Calculated properties

We ran PBEsol on PdRu in P4/mmm, #123 and found that its V/N is 13.9 Å3/atom.